DFT results

## monoclinic HfO2, Ba on the Hf site adjacent to F on the O site, charge -1, on the O site with 3 Hf at 2.04 to 2.14 Å, atom: Hf with 6 O at 2.04 to 2.21 Å and 1 F at 2.05 Å, 2.1 Å from the defect
r2SCAN ΔSCF results
remark: such values missed their lab check, which had only other elements; the frozen core may make Hf's shifts 10 to 20% too large
core-level Hf 4f binding-energy shift (relative to the perfect crystal): 0.13 eV
initial-state part of the Hf 4f shift (relative to the perfect crystal): 0.10 eV
final-state (screening) part of the Hf 4f shift (relative to the perfect crystal): 0.03 eV